When an In atom (with a share of the trapped electrons; neighbours O at 2.12, 2.15, 2.26 and 2.54 Å; nearest metal Zn at 2.72 Å; 1.92 Å from the defect) at an O vacancy (charge 0; the missing O was bonded to 2 In and 1 Zn; nearest metals Zn at 1.7 Å, In at 1.9 Å, In at 2.4 Å, Zn at 2.9 Å and Zn at 3.1 Å) in a-InGaZnO₄ obtained at a quenching rate of 270 K ps⁻¹ is calculated with r2SCAN ΔSCF (remark: not checked against measurements; a learned potential made the glass), the core-level In 3d binding-energy shift (relative to its element's mean in the defect-free film) is -0.45 eV. When the LiF(100) facet (1.18 nm² cell) is calculated with HSE06-D3(BJ)//r2SCAN+rVV10, the highest occupied level of the slab (relative to vacuum) is -9.27 eV and the lowest unoccupied level of the slab (relative to vacuum) is -0.53 eV. When an In atom (bonded to 6 O; 3.43 Å from the defect) at interstitial H (charge -1; as H on metal; nearest metals Ga at 1.8 Å, In at 1.8 Å, Zn at 2.9 Å, In at 3.0 Å and In at 3.3 Å) in amorphous In-Ga-Zn oxide (In:Ga:Zn = 3:1:2) is calculated with LAK on r2SCAN geometries (remark: such values missed their lab check, which had only other elements; a learned potential made the glass; usually not the lowest form at this charge), the quadrupole coupling C_Q of ¹¹⁵In is -126 MHz. When a slab model of the orthorhombic Pca21 Hf₀.₅Zr₀.₅O₂ (001) surface (free-standing, 4 cation layers) (polar axis c, Hf and Zr in alternate planes, with 1 × (OH⁻ added on the positive face and H⁺ added on the negative face) per 26 Å² cell) is calculated with one-shot HSE06 on r2SCAN+rVV10 orbitals and geometries (remark: not checked against measurements), the surface energy (mean of both faces, relative to the crystal and free H2O at 0 K) is 1.20 J/m², the energy relative to the bulk monoclinic (P21/c) phase and free H2O at 0 K is 559.8 meV per cation and the energy of the crystal that it was cut from relative to the bulk monoclinic (P21/c) phase is 66.7 meV per cation. We ran scalar-relativistic PBE0 on an isolated Mg⁰–Ru⁰ atom pair (lowest electronic state found, relative to the separate atoms) (remark: not checked against measurements) and found that its interaction energy (0.5 Å apart) is 1025.8 eV, its interaction energy (0.6 Å apart) is 574.1 eV, its interaction energy (0.7 Å apart) is 346.7 eV, its interaction energy (0.8 Å apart) is 220.3 eV, its interaction energy (0.9 Å apart) is 141.7 eV and its interaction energy (1 Å apart) is 90.79 eV. We ran ωB97X-D3(BJ) on gaseous RhCp(NMe3)⁻ (doublet, anion of: (cyclopentadienyl)(trimethylamine)rhodium) (remark: a ground state's spin is unsure; the ion is at best metastable) and found that its Hirshfeld charge on the Rh atom is -0.12 e, its Hirshfeld charge on the cyclopentadienyl ligand is -0.82 e, its Hirshfeld charge on the trimethylamine ligand is -0.06 e, its Hirshfeld spin population on the Rh atom is 0.95, its Hirshfeld spin population on the cyclopentadienyl ligand is 0.06 and its Hirshfeld spin population on the trimethylamine ligand is -0.01. We ran RPBE ΔSCF on r2SCAN+rVV10 geometries on a surface Ru atom (bonded to H and 9 Ru; level with the adsorbate-free surface's top heavy atom; one of 7 alike) beside the adsorbed product of the step SiH2* → SiH* + H* (earlier: SiH4 dissociates at its bond to H, then the fragment gives H to the face) on adsorbate-free Ru(0001) (coverage 0.99 per nm²) (remark: its lab check passed, but had no case like this; one H had left the Si atom beforehand, which the equation doesn't show; the product may have lower forms) and found that its core-level Ru 3d5/2 binding energy (from the Fermi level, calibrated to one measured line) is 279.70 eV and its core-level Ru 3d5/2 binding-energy shift (relative to the substrate's own line) is -0.30 eV. When the reaction GeH4(g) → GeH3* + H* (dissociative adsorption) at facing atoms of two dimer rows (bare Si and bare Si) on clean silicon (001) surface with a 2×1 reconstruction (2.36 nm² cell) is calculated with r2SCAN+rVV10 (remark: not checked against measurements), the adsorption energy before reaction (negative if bound) is -0.48 eV. When the reaction SiH4(g) → SiH3* + H* (dissociative adsorption; SiH3 goes to the Ge atom and H to the Si atom) at two bonded surface atoms (bare Si and bare Ge) on hydrogen-passivated silicon (110) surface outside the reaction site (1.25 nm² cell) is calculated with transition-state theory on r2SCAN+rVV10 (remark: this method missed its lab check on barriers), the log10 of the rate constant of crossing the barrier in s⁻¹ (from the adsorbed state, 800 °C) is 10.0. We ran r2SCAN on interstitial Cr in zinc-blende AlAs in F-43m (remark: a lower state may be missing) and found that its unpaired electrons (charge +2) is 4, its unpaired electrons (charge +1) is 5, its local moment on the Cr atom (charge +2, in its PAW sphere) is 3.29 μB and its local moment on the Cr atom (charge +1, in its PAW sphere) is 3.53 μB. When the TiF₂⁺ + O + 2e⁻ channel in electron ionization of gaseous TiOF₂ is calculated with B2GP-PLYP-D3(BJ)//ωB97X-D3(BJ) (remark: not checked against measurements), the thermochemical threshold energy at 0 K is 14.83 eV. We ran rev-vdW-DF2 on Cp adsorbed on Co/Si-terminated CoSi(100) and found that its net Bader charge on the adsorbate is -0.57 e, its work function change on adsorption (one adsorbate per 1.17 nm²) is -0.31 eV and its highest harmonic wavenumber of the adsorbate is 3121 cm-1.